First-principles data

When a freestanding 0.78-nm-thick (111)-oriented thin film of RuAl (ruthenium aluminide) (No. 221) (9 atomic layers thick, Al-terminated top and bottom, top side covered with 6.5 ordered F adatoms per nm², current in the [1-21] direction at 300 K) is calculated with DFT (r2SCAN) (remark: not checked against measurements), the Sharvin conductance per width GSh/W at a Fermi-level offset of -0.2 eV is 6.34 G₀/nm, the Sharvin conductance per width GSh/W at a Fermi-level offset of -0.1 eV is 5.52 G₀/nm, the Sharvin conductance per width GSh/W at a Fermi-level offset of +0.1 eV is 6.08 G₀/nm and the Sharvin conductance per width GSh/W at a Fermi-level offset of +0.2 eV is 5.95 G₀/nm.

We ran DFT (r2SCAN) on an O atom (bonded to 3 In; 3.22 Å from the defect) at an O vacancy (charge 0; the missing O was bonded to 3 In and 1 Ga; nearest metals In at 1.5 Å, Ga at 1.8 Å, In at 2.6 Å, In at 2.7 Å and Ga at 3.2 Å) in low-density amorphous structure of InGaZnO4 at 5.53 grams per cubic centimetre (remark: not checked against measurements; a learned potential made the glass; includes a lasting rearrangement of the glass; with the core hole its sign may differ) and found that its O 1s binding energy shift without final-state effects, relative to the O average in the defect-free film is -0.37 eV and its O 1s binding energy shift in the initial-state approximation, relative to the same atom without the defect is 0.04 eV.

When H3PO4-assisted hydrolysis of the Si–N bond in the silicon nitride cluster model Si(NHSiH3)(NH2)2-NH2 in aqueous solution (microsolvated by 3 extra waters, 1 mol/L etchant, associative route) is calculated with LC-ωPBE-D3(BJ)/SMD//B3LYP-D4 (remark: this method missed its lab check; the change with temperature is unreliable; ωB97M-V's Si-N barriers are far below those from measured etch rates), the log10 of the pseudo-first-order Eyring rate constant per bond in s⁻¹ at 80 °C and 1 mol/L etchant is 8.0 and the log10 of the pseudo-first-order Eyring rate constant per bond in s⁻¹ at 160 °C and 1 mol/L etchant is 8.8.

We ran DFT (r2SCAN) on Zr on Ru's site at the coherent twin boundary on (10-11) in Ru (P63/mmc) and found that its Zr Bader charge, tighter site in the fault plane is 1.52 e, its Zr nearest-neighbour distance at the tighter fault-plane site is 2.593 angstrom, its Bader charge of Zr far from the fault is 1.58 e, its dNN(Zr) far from the fault is 2.709 angstrom and its relaxation volume far from the fault is 6.9 Å^3.

When CF2ICF2I → CF2ICFI + F (gas phase) (parent molecule: tetrafluoro-1,2-diiodoethane) is calculated with PBE0-D3(BJ)//ωB97X-D3(BJ) (remark: not checked against measurements), the dissociation energy at 0 K is 4.62 eV.

When a Ge-for-Zn substitution in ZnO (zinc oxide) (q = +2) is calculated with DFT (r2SCAN), the on-site force constant of Ge along the softest direction is 33.0 eV/Å², the intermediate principal value of the onsite force-constant tensor Φii of the germanium atom is 34.7 eV/Å² and the Ge self-force constant along the stiffest principal axis is 34.7 eV/Å².

We ran rev-vdW-DF2 on PF3 adsorbed on Mo(110) precovered with 4.6 N per nm² (1.75 nm² cell) (remark: the search may have missed a lower arrangement of the layer) and found that its smallest bond length between P of the adsorbate and Mo of the surface is 2.36 angstrom and its F–P bond length in the adsorbate is 1.59 angstrom.

We ran transition-state theory on rev-vdW-DF2//r2SCAN+rVV10 on the reaction C3H9OSi* + H2O → C3H10OSi + OH* at a full inhibitor layer of (dimethylamino)trimethylsilane (bound by SiMe3(NMe2) + H* → SiC3H9* + C2H7N; 2.7 per nm²) on amorphous Al2O3 surface bearing 7.2 OH groups per nm² (1.11 nm² periodic slab, gas held at 10 Pa) (remark: r2SCAN+rVV10 missed its lab check on layers' densities and losses; one patch of a glass that a learned potential made; other bonds change too; the slab has a lower form) and found that its Arrhenius activation energy for product desorption into the gas phase at 250 °C is 0.70 eV and its log10 k_des (k_des in s⁻¹) for the gaseous product at 250 °C is 11.5.

We ran r2SCAN+rVV10 on (dimethylamino)trimethylsilane adsorbed on HfO2(-111) (monoclinic, chlorinated, terminal Cl 2.3/nm², bridging Cl 6.9/nm²) (lateral cell area: 1.31 nm²) (remark: includes the strain of a crowded layer) and found that its shortest H–Cl distance between the molecule and the surface (H in the molecule, Cl in the surface) is 2.81 angstrom and its net Bader charge of the adsorbed molecule is 0.01 e.

When polar o-HfO2 with 12.5% of the cations replaced by Y and 3.12% of the O sites left vacant as compensation ((111)-oriented film, ε = 0% (biaxial), one Hf28Y4O62 special quasirandom structure, monodomain, x1 along the long cell axis, x3 along P referenced to fluorite) is calculated with DFT-LDA (remark: not checked against measurements), the piezoelectric coefficient e33 is -0.70 C/m², the piezoelectric coefficient e31 is 0.28 C/m², the piezoelectric coefficient e32 is -0.91 C/m², the piezoelectric coefficient e15 is 0.34 C/m² and the piezoelectric coefficient e24 is 0.81 C/m².

When the gas-phase dissociative electron attachment e⁻ + GaMeF2 → GaF2 + CH3⁻ is calculated with CCSD(T)//ωB97X-D3(BJ) (remark: not checked against measurements), the thermochemical onset at 0 K is 3.32 eV.

When the coincidence interface of Mo(110) with Ta-terminated WC-type TaN(0001) (matched at 15:14 surface cells, rotated by 0.4°, TaN strained by 1.4% and -0.7%) is calculated with DFT (r2SCAN) (remark: an idealized interface), the lowest formation energy of an interfacial Mo vacancy (against bulk Mo) is 2.91 eV and the lowest formation energy of an interfacial Mo interstitial (against bulk Mo) is 5.31 eV.

When the reaction N-H* + BuCHCH2 → N-(BuCHCH2·H)* (BuCHCH2 = 1-hexene) on non-crystalline Si3N4 with 4.3 surface NH2 and 4.3 surface NH per square nanometer (lateral cell area: 1.16 nm²) is calculated with optB88-vdW//r2SCAN+rVV10 (remark: r2SCAN+rVV10 missed its lab check on barriers; its edge-sharing tetrahedra may be unusually reactive; one patch of a glass that a learned potential made; the slab has a lower form), the surface reaction barrier starting from the adsorbed state is 2.07 eV and the ΔE‡ relative to the separated reactants is 1.26 eV.

When AlNi2Zr (No. 225) (monocrystalline with (110) top facet, current flow in the plane of that facet and normal to [1-10], zero surface specularity) is calculated with RPBE + a Boltzmann size-effect model (remark: not checked against measurements; its bulk resistivity comes from a calculation that missed its lab check; the lattice has imaginary phonons at 295 K in one or more functionals), the square-wire resistivity at 295 K and 5 nm linewidth is 69.0 μΩ-cm, the square-wire resistivity at 295 K and 10 nm linewidth is 64.2 μΩ-cm and the square-wire resistivity at 295 K and 20 nm linewidth is 61.7 μΩ-cm.

When aqueous [BiF2(OH)(H2O)2] (square pyramidal, singlet) is calculated with ωB97M-V/SMD//B3LYP-D4 with 12 explicit outer waters, the net IAO charge on the outer-sphere waters is 0.01 e.

We ran rev-vdW-DF2//r2SCAN+rVV10 on the reaction O-H* + MoCl5 → O-MoCl4* + HCl at a full inhibitor layer of dichlorodimethylsilane (bound by SiMe2Cl2 + H* → SiC2H6Cl* + HCl; 2.8 per nm²), less one molecule per cell, on amorphous SiO2 surface bearing 4.1 OH groups per nm² (lateral cell area: 1.45 nm²) (remark: not checked against measurements; one patch of a glass that a learned potential made; the slab has a lower form) and found that its ΔE‡ relative to the separated reactants is 0.37 eV, its surface reaction barrier starting from the adsorbed state is 0.95 eV, its ΔETS = ETS(with inhibitor) − ETS(without inhibitor), best site on each surface is 0.68 eV, its final-state energy with products adsorbed, relative to reactants at infinite separation is -0.24 eV and its reaction energy from the separated reactants to the separated products is 0.02 eV.

When an O atom (neighbours Zn at 1.95 Å (which has 4 O), In at 2.11 Å (5 O), In at 2.18 Å (5 O), Zn at 2.21 Å (5 O); 2.82 Å from the defect) at an O vacancy (charge +2; the missing O was bonded to 1 In and 3 Zn; nearest metals Zn at 2.4 Å, Zn at 2.4 Å, Zn at 2.4 Å, In at 2.6 Å and Zn at 3.1 Å) in amorphous indium gallium zinc oxide with an atomic ratio of In:Ga:Zn = 1:1:4 is calculated with DFT (r2SCAN) (remark: such values missed their lab check; a learned potential made the glass; includes a lasting rearrangement of the glass), the ¹⁷O NMR quadrupolar coupling parameter C_Q is -3.75 MHz and the quadrupole asymmetry parameter η is 0.32.

When a Bi-for-C substitution in 4H-silicon carbide (No. 186) (Wyckoff position 2b, coordinated by 4 Si at an average distance of 1.88 Å, chemical potentials referenced to the elemental phases (Δμi = 0)) is calculated with hybrid DFT (HSE06) (remark: not checked against measurements), the defect formation energy at mid-gap is 8.57 eV, the q minimizing the formation energy E_f(q) at EF = Eg/2 above the VBM is 1 e, the defect formation energy at the valence band maximum (q = +2) is 6.95 eV, the defect formation energy at the valence band maximum (q = +1) is 7.00 eV and the defect formation energy at the valence band maximum (q = 0) is 9.89 eV.

We ran r2SCAN-D4//ωB97X-D3(BJ) on the gas-phase dissociative ionization e⁻ + NiCl2(thf) → NiCl2⁺ + THF + 2 e⁻ (thf: tetrahydrofuran) (remark: not checked against measurements; a ground state's spin is unsure) and found that its thermochemical onset at 0 K is 12.33 eV.

When an O atom (bonded to 2 Ga and 1 Zn; 2.28 Å from the defect) at an O vacancy (charge +2; the missing O was bonded to 3 In and 1 Ga; nearest metals In at 2.2 Å, Ga at 2.2 Å, In at 2.4 Å, In at 2.7 Å and Zn at 3.0 Å) in amorphous indium gallium zinc oxide with an atomic ratio of In:Ga:Zn = 4:1:1 is calculated with DFT (r2SCAN) (remark: such values missed their lab check; a learned potential made the glass; includes a lasting rearrangement of the glass), the ¹⁷O NMR quadrupolar coupling parameter C_Q is 4.66 MHz and the quadrupole asymmetry parameter η is 0.44.

We ran DFT (PBEsol) on Pt3Sb (I4/mmm) (r2SCAN structure) and found that its (ρ₀λ)_a, constant mean free path is 39.9 ×10⁻¹⁶ Ω m², its ρ₀λ product along c (constant mean free path approximation) is 159 ×10⁻¹⁶ Ω m² and its resistivity-mean free path product ρλ in the constant-λ approximation (from the orientationally averaged conductivity) is 53.2 ×10⁻¹⁶ Ω m².

When Cu on Ga's site in beta-Ga2O3 (C2/m) (charge +1, spin 3/2, on the Ga site with 6 O at a mean 2.00 Å, about Cs symmetry, nucleus: O with 2 Ga at 1.93 Å and 1 Cu at 2.03 Å, 2.03 Å from the atom with the most spin) is calculated with hybrid DFT (HSE06), the integrated p spin density inside the atomic PAW sphere is 0.561 electrons.

When the reaction Ru(PhEt)(Et-chd) → RuC8H12* + C8H10* (Ru(PhEt)(Et-chd) = (1-ethyl-1,4-cyclohexadiene)(ethylbenzene)ruthenium) on amorphous Ta2O5 surface bearing 4.7 OH groups per nm² (lateral cell area: 1.27 nm²) is calculated with HSE06-D3(BJ)//r2SCAN+rVV10 (remark: not checked against measurements; one patch of a glass that a learned potential made; the slab has a lower form), the ΔEr for forming the adsorbed products from the non-interacting reactants, with the surface annealed is -0.54 eV.

We ran PBEsol on r2SCAN+rVV10 geometries on a free-standing (110) film of 8 cation layers cut from monoclinic (P21/c) ZrO2 (with 3 NH3 taken up on each face per 39 Å² cell) (remark: not checked against measurements; some molecules are loosely bound and turn easily; sensitive to the arrangement of H) and found that its magnitude of the vacuum potential step across the slab is 0.00 eV.

We ran binary-encounter-Bethe (BEB) theory on Hartree-Fock orbitals with an ωB97M-V threshold on gaseous CH2BrI (name: bromoiodomethane) (remark: not checked against measurements) and found that its 70 eV total electron ionisation (EI) cross-section is 11.7 Å², its 100 eV total electron ionisation (EI) cross-section is 10.8 Å², its 200 eV total electron ionisation (EI) cross-section is 8.06 Å², its 500 eV total electron ionisation (EI) cross-section is 4.50 Å² and its 1000 eV total electron ionisation (EI) cross-section is 2.67 Å².

We ran PBE0-D3(BJ)//ωB97X-D3(BJ) on the gas-phase dissociative electron attachment e⁻ + GaCl(OMe) → Ga(OMe) + Cl⁻ (remark: not checked against measurements) and found that its thermochemical onset at 0 K is -1.30 eV.

When one impact of a neutral 25 eV Ar atom on Si(100)-(2×1), with one F on each dimer atom (incident along the normal, on a line that passes 1.31 Å from Si 2.5 Å below the top and 0.63 Å from Si 3.9 Å below the top, slab at 0 K, depths below the host's highest atom, negative above it) is calculated with r2SCAN molecular dynamics (remark: one trajectory, not a mean), the r(projectile–nearest atom) at t = 1.2 fs is 3.23 angstrom, the r(projectile–nearest atom) at t = 7.1 fs is 2.77 angstrom, the r(projectile–nearest atom) at t = 13 fs is 2.40 angstrom, the r(projectile–nearest atom) at t = 19 fs is 2.19 angstrom, the r(projectile–nearest atom) at t = 25.1 fs is 2.23 angstrom and the r(projectile–nearest atom) at t = 31.3 fs is 2.51 angstrom.

We ran CCSD(T)//ωB97X-D3(BJ) on the gas-phase ion-pair formation e⁻ + InMeCl2 → InMeCl⁺ + Cl⁻ + e⁻ (remark: not checked against measurements) and found that its thermochemical onset at 0 K is 7.37 eV.

When S at the coincidence interface of Rh(111) with bcc Ta(110) (substituting on the most open Rh site, one solute atom per 0.75 nm², matched at 6:5 surface cells, rotated by 19.5°, Ta strained by -0.4% and -2.4%) is calculated with DFT (r2SCAN) (remark: not checked against measurements; an idealized interface, with no sites tried inside the Ta), the energy change on moving the solute from a substitutional site in bulk Rh to the segregation site is -0.62 eV.

We ran ωB97M-V//ωB97X-D3(BJ) on electron-impact cracking of YCl2(SH) gas to YCl2⁺ + SH + 2e⁻ (remark: not checked against measurements) and found that its thermochemical onset at 0 K is 10.62 eV.

When an orthorhombic (Pca2_1) Hf0.5Zr0.5O2(001) ferroelectric capacitor with Hf(0001) electrodes at zero bias (hcp hafnium strained onto a cation-ordered film of 8 cation planes, sharp-interface monodomain model, polarization relative to the cubic CaF₂-type structure) is calculated with r2SCAN+rVV10 (remark: this method missed its lab check; the electrode is strained by up to 5.1%; includes any change in the interface's bonding), the electron barrier change ΔΦn upon polarization switching (away from the electrode minus toward it) is -0.39 eV, the electron barrier change ΔΦn upon switching, scaled to the thick-film limit (polarization away from the electrode minus toward it) is -0.35 eV and the λ_eff is -0.028 angstrom.

When rock-salt TaC (Fm-3m) ((111) top surface, current along [10-1], single crystal with fully diffuse surfaces) is calculated with r2SCAN + a Boltzmann size-effect model (remark: not checked against measurements; its bulk resistivity comes from a calculation that missed its lab check; the phonons aren't converged), the square-wire resistivity at 295 K and 5 nm linewidth is 35.1 μΩ-cm, the square-wire resistivity at 295 K and 10 nm linewidth is 27.6 μΩ-cm and the square-wire resistivity at 295 K and 20 nm linewidth is 24.1 μΩ-cm.